{"compound": "ZnF₂(110)", "system": "ligand transfer F* + SiCl2(CH3)2 → Cl* + SiFCl(CH3)2, which hands Cl to a top Zn atom (originally bonded to 5 F), lateral cell area of 1.65 nm²", "method": "RPBE//r2SCAN+rVV10", "remark": "not checked against measurements", "energy of the deepest minimum found relative to the separated reactants [eV]": -0.46, "ΔE from the most strongly bound state found to the isolated products [eV]": -0.03}
{"compound": "fluorinated β-Ga2O3(010), with 11.6 F per nm²", "system": "ligand transfer F* + Hhfac → hfac* + HF, which hands hfac to a top Ga atom (originally bonded to 3 F and 2 O), 1.37 nm² cell", "method": "RPBE//r2SCAN+rVV10", "remark": "not checked against measurements; the surface is metastable, as it has a lower form", "energy of the deepest minimum found relative to the separated reactants [eV]": -0.23, "ΔE from the most strongly bound state found to the isolated products [eV]": 0.40}
{"compound": "ScF₃(100) (5-fold-coordinated site)", "system": "ligand transfer F* + AlCl(CH3)2 → Cl* + AlF(CH3)2, which hands Cl to a top Sc atom (originally bonded to 5 F), lateral cell area of 1.62 nm²", "method": "HSE06-D3(BJ)//r2SCAN+rVV10", "remark": "not checked against measurements", "energy of the deepest minimum found relative to the separated reactants [eV]": -2.65, "ΔE from the most strongly bound state found to the isolated products [eV]": 2.55}
{"compound": "GaF₃(011̄2) (5-fold-coordinated site)", "system": "ligand transfer F* + SiCl2(CH3)2 → Cl* + SiFCl(CH3)2, which hands Cl to a top Ga atom (originally bonded to 5 F), lateral cell area of 2.01 nm²", "method": "RPBE//r2SCAN+rVV10", "remark": "not checked against measurements", "energy of the deepest minimum found relative to the separated reactants [eV]": -0.75}